First-principles data

Task: estimate the HSE06 + one-dimensional multiphonon theory result for Se at the O position in m-hafnium dioxide (3-fold Hf-coordinated O site, mean distance 2.08 Å, total magnetic moment 1 μB for q = +1 and 0 μB for q = 0) (remark: it has rearranged away from the named sites; one charge is never the lowest (negative U); the host also self-traps holes; from an extrapolated curve; such values missed their lab check badly, and real capture can be far faster).
Answer: direct multiphonon capture cross-section at 300 K (hole capture at charge 0) 2e-19 cm², direct multiphonon capture cross-section at 150 K (hole capture at charge 0) 9.3e-20 cm², direct multiphonon capture cross-section at 450 K (hole capture at charge 0) 5.1e-19 cm², direct multiphonon capture coefficient at 300 K (hole capture at charge 0) 1.3e-12 cm³/s and activation energy of the capture cross-section near 300 K (hole capture at charge 0) 0.05 eV